{"compound": "ordered Mg0.4Zn0.4Cd0.2Se0.8Te0.2", "space_group": "Cm, #8", "method": "SevenNet-l3i5+D3(BJ) (machine-learned potential)", "cell volume per atom [Å³/atom]": 26.3}
{"compound": "(100)-oriented KBiO2 surface", "space_group": "C2/c, #15", "system": "film thickness 6.4 Å", "method": "TPSS", "IP [eV]": 4.89}